First-principles data

Calculations on WAlO4 (Cmmm) with HSE03 yield an electronic density of states near the Fermi level (within about 0.2 eV) of 0.066 states/eV per atom.
With PBEsol, we obtain for V5Cr (P4/mmm, no. 123) an electronic density of states near the Fermi level (within about 0.2 eV) of 1.472 states/eV per atom.
With LAK, we obtain for CaAlNi4 (F-43m, no. 216) (on the lattice of CaMgNi4) an electronic density of states near the Fermi level (within about 0.2 eV) of 0.761 states/eV per atom.
With GAM, we obtain for BaAgInSn2 (Imm2, no. 44) an electronic density of states near the Fermi level (within about 0.2 eV) of 0.347 states/eV per atom.
Calculations on Hf3Ru2Ir (P4/mmm) with PBEsol yield an electronic density of states near the Fermi level (within about 0.2 eV) of 0.502 states/eV per atom, a directionally averaged bare plasma frequency of 4.667 eV, an unscreened plasma energy in the basal plane of 4.954 eV, a Drude plasma frequency for light polarized along c of 4.032 eV, a product of resistivity and electron mean free path, averaged over directions of 13.45 10⁻¹⁶ Ω m² and a basal-plane ρλ of 11.77 10⁻¹⁶ Ω m².
Calculations on LaPd4Au (Cmmm, no. 65) (on the lattice of LaPd4Cu) with r2SCAN yield an electronic density of states near the Fermi level (within about 0.2 eV) of 0.482 states/eV per atom, a directionally averaged bare plasma frequency of 4.101 eV and a product of resistivity and electron mean free path, averaged over directions of 16.05 10⁻¹⁶ Ω m².
Calculations on ordered In0.5Al0.5P0.25Sb0.75 (R3m, no. 160) with PBEsol yield an electronic density of states near the Fermi level (within about 0.2 eV) of 0.052 states/eV per atom, a G_Hill of 24.18 GPa, a polycrystalline Young's modulus (Hill) of 62.75 GPa, an elastic constant C11 of 84.90 GPa, an elastic constant C12 of 35.92 GPa and an elastic constant C13 of 30.45 GPa.
With r2SCAN, we obtain for Mo2Sn3Pb (Fmm2, no. 42) an electronic density of states near the Fermi level (within about 0.2 eV) of 0.445 states/eV per atom.
With r2SCAN, we obtain for IrSnTe4 (C2/m, no. 12) (+3% uniaxial strain along [001]) an electronic density of states near the Fermi level (within about 0.2 eV) of 0.434 states/eV per atom, a strain-induced change in total energy of 6.977 meV/atom and a uniaxial tensile stress (negative in compression) of 2.625 GPa.
Calculations on SrAlSi (Cmcm) (on the lattice of CaAlSi) with HISS yield an electronic density of states near the Fermi level (within about 0.2 eV) of 0.341 states/eV per atom.
Calculations on Cu3O (P-31m, no. 162) (at 6 GPa) with PBEsol yield an electronic density of states near the Fermi level (within about 0.2 eV) of 0.230 states/eV per atom.
Calculations on Pt6CuSb (Fm-3m, no. 225) with vdW-DF-C09 yield an electronic density of states near the Fermi level (within about 0.2 eV) of 0.743 states/eV per atom.
Calculations on Ba2Cu (P-3m1, no. 164) with HISS+SOC yield an electronic density of states near the Fermi level (within about 0.2 eV) of 0.859 states/eV per atom and an average v_F of 4.147 10⁵ m/s.
Calculations on Ti6O (P-31m, no. 162) (+1.2% uniaxial strain along [0001]) with r2SCAN+rVV10 yield an electronic density of states near the Fermi level (within about 0.2 eV) of 0.698 states/eV per atom, a strain-induced change in total energy of 1.759 meV/atom and a uniaxial tensile stress (negative in compression) of 2.973 GPa.
Calculations on CaAu4P2 (R-3m, no. 166) with r2SCAN yield an electronic density of states near the Fermi level (within about 0.2 eV) of 0.158 states/eV per atom.
Calculations on MoPtNi2 (I4/mmm, no. 139) with rev-vdW-DF2 yield an electronic density of states near the Fermi level (within about 0.2 eV) of 0.820 states/eV per atom and an average v_F of 3.445 10⁵ m/s.